Simulation summary

Task: estimate the PET-OMat-S (machine-learned potential) result for Ca2MoNiO6 (Fm-3m, cubic).
Answer: softest optical mode frequency at q = 0 (negative if unstable) -211.5 1/cm

Task: estimate the DFT (r2SCAN) result for ordered In0.5Al0.5N (P4/mmm, tetragonal).
Answer: C33 347.9 GPa and C44 190.6 GPa

Q: What does CHGNet 0.3.0 (machine-learned potential) give for CuIn2GeO6 (P-6m2) (-1.5% biaxial strain in the (11-20) plane)?
A: The V/N is 12.1 Å³ per atom.

Q: What does DFT (PBEsol) give for N2OZr2 (I4/mmm, tetragonal) (pressure: 4.5 GPa)?
A: The computed Eg^dir is 1.921 eV.

Q: What does DFT (LDA) give for ordered GaP0.5As0.5 (P3m1, trigonal)?
A: The V/N is 21.2 Å³ per atom.

Q: What does DFT (PBEsol) give for CeZn5 (P6/mmm, hexagonal) (remark: doubtful)?
A: The density of states within about 0.2 eV of the Fermi energy is 1.244 states/eV per atom and the spin polarisation of the electronic states near the Fermi level is 54.66 %.

Task: estimate the hybrid DFT (HSE06) result for cubic SrF2 (Fm-3m).
Answer: computed band-gap energy 8.88 eV

Task: estimate the DFT (PBEsol) result for PtPd2IrSi4 (Pm) (remark: doubtful: the k-mesh, or the interpolation on it, may be too coarse).
Answer: density of states within about 0.2 eV of the Fermi energy 0.259 states/eV per atom